Computed values

r2SCAN meta-GGA gives a (10-11) slab of barium gallium hydride BaGa2H2 in P-3m1, no. 164 (Ga termination above Ba) a work function of 2.95 eV.

HSE06 hybrid DFT gives As on Te's site in TeO3 in R-3c a transition level above valence band (0/-1) of 1.05 eV and a transition level below conduction band (0/-1) of 1.88 eV.

r2SCAN meta-GGA predicts that a (10-11) slab of Pr-Sn compound Pr5Sn3 in P6_3/mcm, no. 193 (Sn termination above a half-occupied layer of Pr and Pr) has a tensile surface stress averaged over directions of 0.2 N/m.

r2SCAN meta-GGA gives AgAlS2O8(001) in C2/m, no. 12 (a half-occupied layer of Ag termination above O, from the bulk band edges) an electron affinity of 1.72 eV.

r2SCAN+U+rVV10 gives chromium tribromide (CrBr3) in R-3, no. 148 a layer net moment of 3 μB per formula unit, a layer thickness between outermost nuclei of 2.88 Å, a layer strain when freed of 0.0 %, a layer spacing in the crystal of 6.11 Å and a shortest contact between layers of 3.84 Å.

HSE06 hybrid DFT predicts that the vacancy–silicon complex (Va(Ga)–Si(Sb)) in gallium antimonide-I (remark: Si_Sb–v_Ga can rearrange into a lower defect) has a binding energy (positive if they attract) (Fermi level at the valence band's top) of -0.05 eV, a binding energy (positive if they attract) (Fermi level at mid-gap) of -0.40 eV, a binding energy (positive if they attract) (Fermi level at the conduction band's bottom) of -0.98 eV and a binding energy (positive if they attract) (between neutral defects) of -0.05 eV.

r2SCAN with HSE06 band edges predicts that hydrogen at an interstitial site (H(i)) in calcium pyrovanadate (Ca2V2O7) in C2/m, no. 12 (in the growth that favours it most) has a formation energy with Fermi level in mid gap of 0.11 eV.

r2SCAN meta-GGA gives the Al_Ga + Ga_Al antisite pair in silver gallium aluminum selenide Ag3Ga2AlSe6 in I-4, no. 82 (charge: 0) an energy to exchange two nearby atoms of -0.02 eV.